DFT results

Within PET-MAD-S 1.6 (machine-learned potential), substitutional In on the Sn site in AuAg₂Sn [P4/mmm, No. 123] (1 in 8) is found to have a substitution energy of -0.4 eV.
Substitutional Cd on the Pd site (site 1 of 5) in MgPd₁₄Sb [P4/mmm, No. 123] (1 in 28) was studied in OFR2 (remark: doubtful: it includes the strain energy of another functional's geometry), where its substitution energy equals -0.9 eV.